r2SCAN+rVV10 gives CdZn7O8 in P3m1 (remark: doubtful: it includes the strain energy of another functional's geometry) an E_f of -1.62 eV atom⁻¹.

PBEsol predicts that Be3HgS4 in P-43m has an E_f of -0.79 eV atom⁻¹.

MACE-MPA-0 (machine-learned potential) gives TaNbCo in #125 an E_f of -0.22 eV atom⁻¹.

optB88-vdW predicts that La2GaAl2Sn in #187 (remark: doubtful: it includes the strain energy of another functional's geometry) has an E_f of -0.60 eV atom⁻¹.